We ran r2SCAN meta-GGA on TcScK<sub>2</sub>O<sub>6</sub> (Fm-3m) and found that its magnetic moment per atom is 0.00 Bohr magnetons per atom.
We ran HSE06 hybrid DFT on Rb<sub>2</sub>TeI<sub>2</sub>Cl<sub>4</sub> (I4/m) and found that its theoretical energy gap is 2.39 eV.
When rock-salt YSe (Fm-3m) is calculated with r2SCAN meta-GGA, the magnetic moment per atom is 0.00 Bohr magnetons per atom.
When SbS<sub>3</sub>F<sub>5</sub> (C2) is calculated with r2SCAN+D4, the magnetic moment per atom is 0.00 Bohr magnetons per atom.